Computed values

Within r2SCAN meta-GGA, Zr3Ti4 in P63/m is found to have a perceptual lightness L* of 82, a CIELAB a* (+ red, − green) of 1, a b* value of 0.00 and a colour coordinate C* (CIELAB) of 1. TiTaCrIr intermetallic in F-43m was studied in r2SCAN meta-GGA, where its perceptual lightness L* equals 83, its CIELAB a* (+ red, − green) equals 2, its b* value equals 1 and its colour coordinate C* (CIELAB) equals 2. YCo2Ga3 intermetallic in P6/mmm was studied in r2SCAN meta-GGA, where its perceptual lightness L* equals 74, its CIELAB a* (+ red, − green) equals 8, its b* value equals 6 and its colour coordinate C* (CIELAB) equals 10. Y4AuAsTe2 in P2/m was studied in r²SCAN+rVV10, where its perceptual lightness L* equals 58, its CIELAB a* (+ red, − green) equals -1, its b* value equals -10 and its colour coordinate C* (CIELAB) equals 10.